| Formula | Symmetry | Method | Least direct gap by G0W0 from r2SCAN [eV] | Excess of the least direct gap over the band gap by G0W0 from r2SCAN [eV] | experiment |
|---|---|---|---|---|---|
| LiInSe2 | R-3m | G0W0@r²SCAN | 2.24 | 0.27 | LiInSe2 (Pna21): band gap 2.85 eV |